{"compound": "La-Ru-Zn compound La3RuZn2", "space_group": "#123", "method": "PBEsol", "V/N [A^3/atom]": 24.0}
{"compound": "KMgAsCl6", "space_group": "#149", "method": "PET-MAD-S 1.6 (machine-learned potential)", "V/N [A^3/atom]": 28.1}
{"compound": "Ba-Cu-Zn compound Ba2CuZn", "space_group": "#160", "system": "pressurized to 1.5 GPa", "method": "PBEsol", "V/N [A^3/atom]": 32.4}
{"compound": "Hf-Zr-Ga compound Hf2ZrGa3", "space_group": "#65", "system": "(001) in-plane biaxial strain of +1.5%", "method": "r²SCAN", "V/N [A^3/atom]": 18.5}
{"compound": "COS", "space_group": "R3m", "system": "at 1.5 GPa", "method": "r2SCAN+rVV10", "V/N [A^3/atom]": 17.6}
{"compound": "lead bismuth niobium oxide Pb2BiNbO6", "space_group": "#12", "method": "PBEsol", "V/N [A^3/atom]": 14.8}
{"compound": "GeSiC", "space_group": "Imm2", "method": "WC", "V/N [A^3/atom]": 14.2}
{"compound": "Sc-Zr-Zn compound ScZrZn2", "space_group": "#38", "method": "r²SCAN", "V/N [A^3/atom]": 18.8}